DFT results

- Sn-decorated Σ9 (221)[1-10] symmetric tilt grain boundary in fcc Rh, occupying Rh lattice sites, 4.62 solutes per nm²: r2SCAN shortest Sn-Sn distance 2.69 Å, shortest Sn-Rh distance 2.69 Å, Bader charge of the Sn solute 0.72 e, expansion normal to the boundary, relative to the clean one 0.16 Å